Computed values

1. CrP2Se6 (R3): r2SCAN+rVV10 magnetic moment per atom 0.22 μ_B/atom
2. Mn3Cu2O8 (C2/m): HSE06 hybrid DFT largest site-resolved magnetic moment 2.59 μ_B, magnetic polarization J 0.62 T, E(lowest non-FM order) − E(FM) -23 meV per magnetic atom
3. VBa2O4 (P2_1/c): r2SCAN+U crystallographic density Dx 5.33 g cm⁻³, decomposition energy ΔEd (compound minus competing phases) -8 meV/atom
4. Ba2Cu2ZrS5 (C2/m), (10-1) surface: HSE06, as a correction to r2SCAN+rVV10 (remark: about 0.8 eV less on a face of like energy) IP_HSE06 5.06 eV, E_vac − E_CBM (HSE06, most stable face) 4.18 eV
5. (110) Ta2Ge surface (I4/mmm): r2SCAN meta-GGA surface energy γ 1.97 J/m²
6. Zr9Hf3O4 (R32): r2SCAN+rVV10 formation energy -1.54 eV/atom
7. InAuSe2 (C2/m): r2SCAN+rVV10 formation energy -0.38 eV/atom
8. (021) Al4Na3KS6 surface (C2/m): r2SCAN+rVV10 surface energy γ 0.62 J/m²
9. In4As3P (Pmm2), Ga_i center: the study of a defect (r2SCAN+rVV10, against HSE06's band edges) defect formation enthalpy at mid-gap EF under the growth conditions most favourable to the defect 1.94 eV, formation energy of the interstitial with the Fermi level at midgap, referenced to the pure element 1.62 eV
10. HgMgLi4 (P-3m1): r2SCAN meta-GGA G 13 GPa, elastic modulus (E) 34 GPa
11. Pa3Sb4 (I-43d), face: (1 0 0): PET-OMat, on slabs that it relaxed and DFT didn't mean surface energy γ of the equilibrium morphology, with slab geometries optimised by an ML potential alone 0.90 J/m², area fraction of the dominant facet family in the Wulff shape (slabs relaxed by MLIP only) 45 %, flatness of the Wulff polyhedron from surface slabs optimised solely by an ML potential 1, elongation of the equilibrium crystal shape from slabs relaxed only with a machine-learning interatomic potential 1, sphericity of the equilibrium crystal shape (MLIP-only slab relaxation) 0.98, {100} area fraction of the Wulff shape (slabs relaxed by MLIP only) 18.1 %
12. Sc4Sb3Te (Cmmm): r2SCAN+rVV10 elongation of the Wulff shape 1.05, flatness of the equilibrium crystal shape 1, Wulff-averaged surface energy 0.68 J/m², energy of formation for a particle 5 nanometres in size -1.048 eV/atom, sphericity Ψ of the equilibrium particle shape 0.81